With LDA on r²SCAN+rVV10 geometries, we obtain for an orthorhombic (Pca2_1) Hf0.5Zr0.5O2(001) ferroelectric capacitor with Mo(110) electrodes at zero bias (8 cation planes thick, ordered alloy, bcc Mo strained to fit the film, abrupt single-domain model, polarization counted from cubic fluorite, with Ti in place of all the outermost cations at its top interface, polarized toward the top interface) (remark: not checked against measurements) an internal electric field along the film normal (positive along the polarization) of 2.9 MV/cm.
With RPBE on r²SCAN+rVV10 geometries, we obtain for a shorted capacitor of polar (Pca21) HfO2 (001) between Cu(111) electrodes (8 cation planes thick, fcc Cu strained to fit the film, abrupt single-domain model, polarization counted from cubic fluorite) (remark: not checked against measurements; the electrode is strained by up to 5.3%) an internal electric field along the film normal (positive along the polarization) of 3.3 MV/cm.
Calculations on a shorted metal/ferroelectric/metal capacitor with P4mm BaTiO3 (001) on SrO-ended SrRuO3(001) (bottom) and under SrO-ended SrVO3(001) (top) (17 cation planes thick, ending in TiO2, cubic perovskite SrRuO3 and cubic perovskite SrVO3 strained to fit the film, abrupt single-domain model, polarized away from the top interface, reached by spontaneous reversal from the opposite polarity) with r²SCAN+rVV10 (remark: not checked against measurements; sensitive to spin; a band edge is near the Fermi level in r2SCAN+rVV10, so carriers may spill into the film) yield an internal electric field along the film normal (positive along the polarization) of -1.1 MV/cm.
Calculations on a polar Pca2_1 HfO2(001) slab between the Ti faces of two TiN(111) electrodes shorted together (single-domain slab with 10 cation planes, rock-salt-structured TiN strained to match it, abrupt contacts, P = 0 for cubic fluorite) with LDA on r²SCAN+rVV10 geometries (remark: not checked against measurements) yield an internal electric field along the film normal (positive along the polarization) of 0.4 MV/cm.